compound, symmetry, method, remark, maximum zone-center phonon frequency (no LO-TO splitting) [cm^-1]
Nb4Mo, I4/m, PBEsol, without LO-TO splitting, 225